Computed values

* Hf4C2AsTe(11-20) surface (space group P-6m2, no. 187), t_film = 8.6 Å: SevenNet-l3i5 (machine-learned potential) surface energy 1.36 J/m²